Simulation summary

crystal, space group, functional, RPA energy with respect to decomposition products [meV/atom]
BaMg2O3, Immm, the RPA on the rivals' mixture (on r²SCAN's orbitals), 51
Zr3SnO8, P-43m, the RPA on the rivals' mixture (on r²SCAN's orbitals), 36